{"compound": "HfZrO4", "space_group": "Pc", "system": "F on O's site next to La on Zr's site, polar orthorhombic phase, Hf and Zr in alternate (001) planes, charge -1, spin 1/2, on the O site with 1 Hf and 2 Zr at a mean 2.11 Å, about C1 symmetry, nucleus: Hf with 7 O at 2.04 to 2.25 Å, 3.48 Å from the atom with the most spin", "method": "DD-PBE0 on HSE06 geometries", "remark": "hardly checked against measurements for such a metal; this charge is never the stable one; the isotropic part lacks core polarization", "isotropic hyperfine coupling constant of ¹⁷⁷Hf [MHz]": 10.9, "¹⁷⁷Hf dipolar HFC A_dip (A∥ = A_iso + 2A_dip) [MHz]": -0.36}
{"compound": "GaSe", "space_group": "P6_3/mmc", "system": "(0001) cleavage, Se-terminated on both sides, β-GaS-type lattice, cut where adjacent atomic planes are 3.31 Å apart", "method": "rev-vdW-DF2 on rescaled r²SCAN+rVV10 geometries", "remark": "not checked against measurements", "relaxed cleavage energy (sum over both faces, 1×1 cell) [J m-2]": 0.220, "unrelaxed work of separation (both surfaces combined) [J m-2]": 0.220, "σ_max in rigid decohesion (estimated at the r2SCAN+rVV10 peak-traction opening) [GPa]": 0.90}
{"compound": "α-cristobalite SiO2(101) with 4.9 single silanols per nm²", "system": "band of the torsion of OH bonded to Si (2 modes per cell) at the reacting site before the step Zr-O-H* + HfCl4 → Zr-O-HfCl3* + HCl (earlier: ZrCl4 binds at O-H and loses Cl as HCl, then H2O replaces the grafted group's Cl with OH, releasing HCl (three times)), 1.6 nm² cell", "method": "r²SCAN+rVV10", "remark": "not checked against measurements", "IR intensity per cell from the dynamic dipole normal to the surface [km/mol]": 16}
{"compound": "amorphous InZnO_x (In/Zn = 1/2)", "system": "O atom (neighbours Zn at 1.90 Å (which has 4 O), Zn at 1.91 Å (4 O), Zn at 1.92 Å (4 O); 2.16 Å from the defect) at an O vacancy (charge 0; the missing O was bonded to 2 In and 2 Zn; nearest metals Zn at 2.1 Å, Zn at 2.2 Å, In at 2.3 Å, In at 2.6 Å and Zn at 3.3 Å), smeared by 1 eV, energy axis anchored to the peak position measured for ZnO", "method": "LAK with a full core hole on r²SCAN geometries", "remark": "not checked against measurements; a learned potential made the glass", "O K-edge XANES peak height (absolute cross section, peak 1 of 3) [Mb]": 0.77, "peak absorption cross section at the oxygen K edge (2nd peak out of 3) [Mb]": 0.71, "O K-edge NEXAFS cross section at the 3rd of 3 maxima [Mb]": 0.61}
{"compound": "interstitial hydrogen near the interface of an Al2O3 layer on As-terminated GaAs(001)", "system": "7.3 Å into the GaAs from interface 2, the lower As-terminated (001) face of GaAs against Al2O3, bonded to 1 As + 1 Ga at charge +1, bonded to 1 Ga at charge -1", "method": "HSE06", "remark": "one site in one model; this method missed its lab check", "isotropic As-75 hyperfine coupling constant of the atom with the largest spin density, charge state 0 [MHz]": 422.3}
{"compound": "c-Si", "system": "substitutional Au paired with substitutional S, charge +1, spin 1, about C3v symmetry, nucleus: Si with 4 Si at 2.34 to 2.36 Å, 3.85 Å from the atom with the most spin, mean of 6 alike", "method": "HSE06", "remark": "the ground state is unsure; the isotropic part lacks core polarization", "²⁹Si principal hyperfine coupling constant (smallest in magnitude) [MHz]": -5.59, "²⁹Si hyperfine parameter A_2 (principal values ordered by magnitude) [MHz]": -5.97, "²⁹Si principal hyperfine coupling constant of largest magnitude [MHz]": -12.3}
{"compound": "Al(C2H5)2(hfac) adsorbed on Al/Cu-terminated θ-CuAl2(101)", "system": "hfac: hexafluoroacetylacetonate", "method": "rev-vdW-DF2", "largest C-F bond length inside the adsorbate [angstrom]": 1.37}
{"compound": "orthorhombic YF3", "space_group": "Pnma", "system": "Ni on Y's site", "method": "r²SCAN", "remark": "this charge state isn't settled", "d_min(Ni–F), q = -3 [angstrom]": 1.81, "off-center distance of the Ni dopant, charge state -3 [angstrom]": 1.63}